Computed values

Co2Ir in I4/mmm
functional: DFT (PBE)
remark: not the ground state; doubtful
net magnetic moment μ: 1.09 Bohr magnetons per atom

Gd-Cu-Sn compound GdCuSn in P6<sub>3</sub>mc, hexagonal, under uniaxial strain of +1% in the [1-100] direction
functional: DFT (PBE)
net magnetic moment μ: 2.35 Bohr magnetons per atom